In at the fcc Cu Σ13 (431)[1̄11] symmetric tilt boundary, Cu substitutional site, 1.6 Å off the boundary plane, 1 solute/0.98 nm² by DFT (r2SCAN) (remark: this method missed its lab check) -> dopant or impurity segregation energy, bulk Cu substitutional site as zero (negative if trapped) -0.70 eV